Rh(EtCp)(cod) adsorbed on Rh(100) (cod: 1,5-cyclooctadiene) was studied in rev-vdW-DF2 (remark: an adsorbed state has a lower form, perhaps behind a barrier), where its smallest bond length between C of the adsorbate and Rh of the surface equals 2.16 Å, its longest C–C bond in the adsorbed species equals 1.54 Å and its length of the longest Rh-C bond within the adsorbed species equals 2.47 Å.